Computed values

crystal  space group  theory  elastic stiffness c13 [GPa]  elastic stiffness c33 [GPa]  elastic stiffness c44 [GPa]  ν_H  longitudinal wave velocity of the polycrystalline aggregate [km s⁻¹]  polycrystalline transverse sound velocity [km s⁻¹]
SrPbSe2  R-3m  PBEsol  38.17  74.95  41.55  0.263  3.668  2.079